in-plane Se divacancy in free-standing monolayer InSe / HSE06 / favoured charge state q for EF in the middle of the gap 0.00 e / largest stable q (signed) 2 e / lowest accessible stable charge state q -1 e
amorphous In-Ga-Zn oxide (In:Ga:Zn = 1:3:2), O atom (bonded to 2 Ga and 1 Zn; to 3 Ga without the defect; 1.81 Å from the defect) at an O vacancy holding two H (charge +2; as one H on metal and a hydroxyl; the missing O was bonded to 2 Ga and 1 Zn; nearest metals Ga at 1.7 Å, Zn at 1.9 Å, Ga at 2.5 Å, Ga at 3.1 Å and In at 3.5 Å) / r2SCAN (remark: not checked against measurements; a learned potential made the glass; without the cell's charged background, about 0.2 eV higher per unit of positive charge; with the core hole its sign may differ) / initial-state O 1s core-level shift (CLS) from the mean O binding energy in the defect-free film 0.04 eV / O 1s BE shift (initial state only, same atom, defective minus pristine) 0.06 eV
wz-GaN:Ca,Si with 25% Ca and 25% Si as percentages of all cation sites, σ = 0, monodomain, single SQS configuration, Ga24Ca12Si12N48 / PBEsol (remark: not checked against measurements) / 33 component of the piezoelectric stress tensor e 1.26 C m⁻² / 31 component of the piezoelectric stress tensor e -0.35 C m⁻² / 15 component of the piezoelectric stress tensor e -0.21 C m⁻² / e31,f piezoelectric coefficient of a substrate-clamped film -0.88 C m⁻²
zinc-blende GaAs (space group F-43m), Cl on As's site, in its lowest form at each charge / HSE06 / relaxation volume for q = +2, EF at the VBM 12.9 Å³ / V_rel (q = +2, EF = CBM) 50.4 Å³ / biaxial strain coefficient of the formation energy ((001) plane, tensile strain positive) in charge state +2, Fermi energy at the valence-band maximum -67 meV/% / formation energy change per unit tensile strain under [110] uniaxial stress, q = +2, EF at the valence band maximum -33 meV/%